Simulation summary

Crystal & Symmetry & Functional & Remark & Highest zone-center phonon [cm-1] \\
\hline
In2Mg & C2/m & r2SCAN & without LO-TO splitting & 191 \\